Ba2AlNbO6 (barium aluminum niobate) (space group P4/mmm) | PBEsol (remark: doubtful) | εs 208.3
tetragonal silicon(IV) sulfide, [110]–[001] shear strain: +2.25% | PBEsol | εs 7.9
CdIn2Te2Se2 (space group C2) | PBEsol (remark: doubtful) | εs 12.8
Cs3K2LiSb2 (space group R-3m) | PBEsol (remark: doubtful) | εs 15.1
Cs2ZnSiTe4 (space group I-42m) | PBEsol | εs 9.5
KRbNa2Cd2Te4 (space group C222) | r²SCAN+D3(BJ) | εs 12.6
CuScS2 (space group I-42d), [001]–[110] shear strain: +3.38% | PBEsol | εs 11.6
AlGa3TiO8 (space group Cm), pressure: 10 GPa | PBEsol | εs 31.5
SnZn3Se2Te2 (space group Amm2) | PBEsol (remark: doubtful) | εs 18.8
Pb5CdSe3Te3 (space group P3m1) | PBEsol (remark: doubtful) | εs 134.2
K2PbSTe (space group P21/m), [100]–[010] shear strain: +2.4% | PBEsol | εs 10.1
SrNiSeO6 (space group P312) | LDA (remark: doubtful) | εs 10.8